Computed values

Pb6CdHgSe2Te6 [Imm2] by DFT (r2SCAN) (remark: doubtful: it includes the strain energy of another functional's geometry) => energy of mixing from Pb3HgSeTe3 and Pb3CdSeTe3 in the Amm2 structure 0.056 meV/atom